Calculated properties

| Compound | Case | Functional | Remark | Total in-plane IR intensity per cell (both components added) [km/mol] |
|---|---|---|---|---|
| low-cristobalite SiO2(101) (single-silanol coverage: 4.9 nm⁻²) | band of the Si-O stretch of OH bonded to Hf and Si (mixed with the torsion of OH bonded to Si; 2 modes per cell) at the reacting site before the step Hf-O-H* + AlMe3 → Hf-O-AlMe2* + CH4 (earlier: HfCl4 binds at O-H and loses Cl as HCl, then H2O replaces the grafted group's Cl with OH, releasing HCl (three times)), in-plane cell area of 1.6 nm² | DFT (PBEsol) | not checked against measurements; rough, from few k-points | 330 |